formula; space group; theory; formation enthalpy [eV atom⁻¹]
TiSnSb; No. 70; r2SCAN meta-GGA; -0.33
CaCrO3; Pnma; r2SCAN meta-GGA; -2.69
ZrTiPd; No. 38; r2SCAN meta-GGA; -0.42
Ca2Ru3Ir2B4; No. 69; r2SCAN meta-GGA; -0.48
MgCoPt6O12; No. 47; r²SCAN+U; -1.05
rock-salt calcium polonide; -; HSE06 hybrid DFT; -1.59
Zr5O2; C2/m; r2SCAN meta-GGA; -1.69
In5P3Te3; No. 25; r2SCAN meta-GGA; -0.39
LaYPd4; No. 63; r2SCAN meta-GGA; -0.86
Sc3Te2Se2; No. 12; r²SCAN+rVV10; -1.70
CaZnTeSe; No. 160; r²SCAN+rVV10; -1.20
YRh3; No. 194; r2SCAN meta-GGA; -0.60